* zinc-blende InP, substitutional gallium on the phosphorus site (GaP), q = -1, S = 1/2, approximately C1 symmetry: HSE06 N↑ − N↓ summed over all Ga atoms 0.30 electrons, N↑ − N↓ summed over all In atoms 0.34 electrons, N↑ − N↓ summed over all P atoms 0.36 electrons
* amorphous oxide of In and Zn in the atomic ratio 1:2, O atom (bonded to 3 In and 1 Zn; 3.03 Å from the defect) at an O vacancy (charge +2; the missing O was bonded to 3 In and 1 Zn; nearest metals In at 2.2 Å, Zn at 2.2 Å, In at 2.5 Å, In at 2.5 Å and Zn at 3.2 Å): HSE06 on r2SCAN geometries (remark: such values missed their lab check; a learned potential made the glass; includes a lasting rearrangement of the glass) ¹⁷O quadrupole coupling C_Q (eQV_zz/h) -1.48 MHz
* Ta on Hf's site beside a vacancy of S in free-standing monolayer 1T-HfS2: HSE06 (remark: depends on the cell's size; not checked against measurements) complex binding energy for neutral pair from neutral constituents (positive = bound) 0.54 eV
* LaF₃ (0001), ligand transfer F* + SiHCl3 → Cl* + SiHFCl2, which hands Cl to a top La atom (originally bonded to 9 F), cell area 1.33 nm²: r2SCAN+rVV10 (remark: other bonds change too) Bader charge of the reacting F atom at the transition state -0.89 e, Bader charge of the reacting Si atom at the transition state 3.01 e, Bader charge of the reacting Cl atom at the transition state -0.72 e
* interstitial N at the metastable form of the coincidence interface of Si-terminated NiSi2(111) with N-terminated TiN(111), 0.88 nm² of interface per solute atom, surface cell ratio 7:12, relative rotation 10.9°, residual TiN strain -2.8% / -2.8%: r2SCAN (remark: this method missed its lab check; an idealized interface, with no sites tried inside the TiN; the clean interface may be only metastable; the fracture surfaces are metastable; the conductor would break within itself first) Rice-Wang change in cleavage work per impurity atom (negative when embrittling), impurity left on the NiSi₂ side of the cleaved interface -0.40 eV, change in work of separation per unit area, solute on the NiSi₂ fracture surface -0.07 J m-2
* hafnon (HfSiO₄), substitutional manganese on the hafnium site (MnHf), charge -2, spin 5/2, about D2d symmetry, nucleus: Mn with 8 O at 2.17 to 2.42 Å, part of the defect and with the most spin: PBEsol on HSE06 geometries (remark: not checked against measurements) CQ(⁵⁵Mn) 28.8 MHz
* fifth transition state in the aqueous cleavage of the Si-N bond of SiF3-NHSi(OH)3 (a cluster model of silicon nitride) by water (helped by H3PO4), 3 further explicit waters, etchant at 1 mol/L, associative path; at this point: 2 H transfers: ωB97M-V/SMD//B3LYP-D4 Wiberg bond index (WBI) for the Si-N bond to the departing group 0.43, charge of the central Si in Knizia's intrinsic atomic orbital scheme 1.95 e, intrinsic atomic orbital (IAO) charge of the departing nitrogen -0.97 e
* the first transition state in the aqueous cleavage of the Al-Sb bond of AlCl2(H2O)-SbH2 (a cluster model of AlSb) by HCl, 3 further explicit waters, etchant at 1 mol/L, its parts already together, direct path with no adduct; at this point: H transfer: ωB97M-V/SMD//B3LYP-D4 Wiberg bond index (WBI) for the Al-Sb bond to the departing group 0.79, charge of the central Al in Knizia's intrinsic atomic orbital scheme 0.98 e, intrinsic atomic orbital (IAO) charge of the departing antimony 0.25 e
* the reaction AlH3(N(CH3)3)* → AlH3* + N(CH3)3* on Al/Sc-terminated Al3Sc(111) precovered with 2.5 Me-amd per nm², 2.03 nm² cell, Me-amd: N,N'-dimethylacetamidinate: harmonic transition-state theory on RPBE//rev-vdW-DF2 (remark: the layer rearranges into a higher form than its reference, and a lower one may exist; only an estimate, as no saddle converged; may be too fast, as any rise to the separated fragments isn't counted) log10(reaction probability per collision from the gas) at 300 °C, site blocking by the layer ignored -6.3
* RuCl₂(CO)₃ adsorbed on Ru(0001) with an Zn precoverage of 15.7 nm⁻², A = 1.02 nm²: RPBE//rev-vdW-DF2 (remark: the same calculation in rev-vdW-DF2 missed its lab check on clean surfaces; it may split as it lands; an adsorbed state may be short-lived) adsorption energy difference from the bare surface (positive if weaker) 1.96 eV
* gallium aluminum nitride (GaAl₇N₈) (space group #8), substitutional sodium on the gallium site (NaGa), chemically ordered alloy: DD-RSH-CAM r_min(Na–N), charge state q = 0 2.15 Å, displacement of Na from the lattice site in charge state 0 0.06 Å
* conversion of adsorbed Al(C₂H₅)₂ and adsorbed NiCl₂ into adsorbed Al(C₂H₅)₂Cl and adsorbed NiCl on Al-terminated NiAl(100): harmonic transition-state theory on rev-vdW-DF2 (remark: this method missed its lab check on barriers) log₁₀(k1/s⁻¹), forward step, per site with θ = 1 for each adsorbed reactant, T = 200 °C 6.2, log₁₀(k1/s⁻¹), forward step, per site with θ = 1 for each adsorbed reactant, T = 300 °C 7.3, log₁₀(k1/s⁻¹), forward step, per site with θ = 1 for each adsorbed reactant, T = 400 °C 8.0, lg(k_rev/s⁻¹) at 300 °C, site-normalised, unit coverages 8.4
* the reaction Ir(acac)(CO)2* → Ir(CO)2* + acac* on Ir(211) precovered with 5.5 H per nm², 1.82 nm² cell, acac: acetylacetonate: harmonic transition-state theory on RPBE//rev-vdW-DF2 (remark: an adsorbed state may be short-lived; may be too fast, as any rise to the separated fragments isn't counted) log10 k_fwd (s⁻¹) at 200 °C 12.5, log10 k_fwd (s⁻¹) at 300 °C 12.7, log10 k_fwd (s⁻¹) at 400 °C 12.8
* intermetallic CoFe (space group #221), under (110)[001] shear, all other stress components relaxed: r2SCAN true stress in shear at 1.4% strain 2.17 GPa, true stress in shear at 3.5% strain 5.34 GPa, true stress in shear at 7% strain 10.2 GPa, true stress in shear at 10.5% strain 14.3 GPa, true stress in shear at 14% strain 17.6 GPa, true stress in shear at 17.5% strain 19.8 GPa
* gaseous Fe(C6H6)(C4H6), name: (benzene)(butadiene)iron: binary-encounter-Bethe (BEB) theory on G0W0 levels//ωB97X-D3(BJ) (remark: not checked against measurements) total electron-impact ionization cross section Q_ion(8 eV) 0.473 Å², total electron-impact ionization cross section Q_ion(10 eV) 1.52 Å², total electron-impact ionization cross section Q_ion(12 eV) 3.01 Å², total electron-impact ionization cross section Q_ion(15 eV) 6.19 Å², total electron-impact ionization cross section Q_ion(20 eV) 12.3 Å², total electron-impact ionization cross section Q_ion(30 eV) 21.3 Å²
* Mg diffusion along the Σ7 (321)[-111] symmetric tilt grain boundary in fcc Rh: r2SCAN (remark: this method missed its lab check) substitutional Mg energy relative to the most stable Mg site there 0.00 eV, energy difference between the substitutional Mg–vacancy pair on Rh sites and the most stable state of Mg there 0.54 eV, excess energy of interstitial or interstitialcy Mg over the most favorable Mg state there 1.52 eV